{"formula": "O-segregated Mo(001)/TiN(001) coincidence interface", "case": "substituting for Mo 1.2 Å from the interface plane, one solute atom per 0.79 nm², matched at 8:9 surface cells, rotated by 45°, TiN strained by -0.7% and -0.7%", "xc": "r2SCAN meta-GGA", "remark": "not checked against measurements; an idealized interface, with no sites tried inside the TiN; the solute relaxes over 1 Å off that site", "segregation energy relative to an interstitial site in bulk Mo (negative = favorable segregation) [eV]": -2.67}